First-principles data

With PBEsol+DMFT, we obtain for Au5 Fe1 (Cmmm, #65) a largest lasting moment of a d shell in the paramagnet of 2.833 μB and a largest instantaneous moment of a d shell of 2.901 μB.
With PBEsol+DMFT, we obtain for Au3Al2RhS6 (C2/m) a largest lasting moment of a d shell in the paramagnet of 0.016 μB and a largest instantaneous moment of a d shell of 1.156 μB.
Calculations on perovskite YRuO₃ (+2.4% biaxial strain parallel to (010), zero out-of-plane strain) with PBEsol+DMFT yield a largest lasting moment of a d shell in the paramagnet of 0.824 μB, a largest instantaneous moment of a d shell of 1.419 μB and a mass enhancement of the quasiparticles of 3.372.
With PBEsol+DMFT, we obtain for Co1 Hf1 Zn1 (Cmcm, #63) a largest lasting moment of a d shell in the paramagnet of 0.085 μB, a largest instantaneous moment of a d shell of 1.396 μB and a mass enhancement of the quasiparticles of 1.163.
Calculations on RuPt3Ni2 (P3m1) (on the lattice of RuCo3Ni2) with PBEsol+DMFT yield a largest lasting moment of a d shell in the paramagnet of 0.290 μB, a largest instantaneous moment of a d shell of 1.536 μB and a mass enhancement of the quasiparticles of 1.527.
With PBEsol+DMFT, we obtain for B2 NiMn (Pm-3m) (-1.6% uniaxial strain along [110]) a largest lasting moment of a d shell in the paramagnet of 3.626 μB and a largest instantaneous moment of a d shell of 3.760 μB.
Calculations on V3NbN4 (Pmm2) with PBEsol+DMFT yield a largest lasting moment of a d shell in the paramagnet of 0.087 μB, a largest instantaneous moment of a d shell of 1.667 μB and a mass enhancement of the quasiparticles of 1.213.
Calculations on Br2 Cl4 K2 Mn1 (I4/mmm, #139) with PBEsol+DMFT yield a largest lasting moment of a d shell in the paramagnet of 3.296 μB and a largest instantaneous moment of a d shell of 3.504 μB.
Calculations on B4 V1 Zr2 (Immm, #71) with PBEsol+DMFT yield a largest lasting moment of a d shell in the paramagnet of 0.143 μB, a largest instantaneous moment of a d shell of 1.791 μB and a mass enhancement of the quasiparticles of 1.069.
Calculations on Hf1 Mg2 O6 Ti1 (R3, #146) (under uniaxial strain of -1.5% in the [0001] direction) with PBEsol+DMFT yield a largest lasting moment of a d shell in the paramagnet of 0.000 μB and a largest instantaneous moment of a d shell of 1.159 μB.
With PBEsol+DMFT, we obtain for AgMnSe2 (I-42d) (remark: not the ground state) a largest lasting moment of a d shell in the paramagnet of 4.438 μB and a largest instantaneous moment of a d shell of 4.517 μB.
Calculations on Ag2 Be1 Se4 Ti1 (I4̄, #82) with PBEsol+DMFT yield a largest lasting moment of a d shell in the paramagnet of 0.000 μB and a largest instantaneous moment of a d shell of 1.491 μB.
Calculations on Mn1 Ni1 Pt1 Sc1 (F4̄3m, #216) with PBEsol+DMFT yield a largest lasting moment of a d shell in the paramagnet of 3.821 μB and a largest instantaneous moment of a d shell of 3.924 μB.
Calculations on B1 In1 Ti3 (Pm3̄m, #221) with PBEsol+DMFT yield a largest lasting moment of a d shell in the paramagnet of 0.142 μB, a largest instantaneous moment of a d shell of 1.609 μB and a mass enhancement of the quasiparticles of 1.218.
With PBEsol+DMFT, we obtain for MnCo (Pmmn) (on the lattice of MnIr) a largest lasting moment of a d shell in the paramagnet of 3.179 μB and a largest instantaneous moment of a d shell of 3.441 μB.
With PBEsol+DMFT, we obtain for Cd1 La4 Ni1 O4 (Cmmm, #65) a largest lasting moment of a d shell in the paramagnet of 0.964 μB and a largest instantaneous moment of a d shell of 1.071 μB.